Computed values

| Compound | Case | Method | Remark | Result |
|---|---|---|---|---|
| polar orthorhombic (Pca21) Hf0.5Zr0.5O2 with Sc on 6.25% of the cation sites and compensating vacancies on 1.56% of the O sites | (001) film at +3% biaxial strain, one quasi-random Hf15Zr15Sc2O63 cell, uniform polarization reversal with the polar and spacer layers swapping roles | HSE06 on r2SCAN+rVV10 geometries | - | calculated energy band gap (at the transition state) 5.08 eV |
| monoclinic Hf0.75Zr0.25O2, space group P21/c, doped with strontium (3.12% of cation sites) and containing 1.56% compensating oxygen vacancies | stress-free, one quasi-random Hf23Zr8SrO63 cell | HSE06 | not checked against measurements | calculated energy band gap (counting any defect levels) 5.37 eV |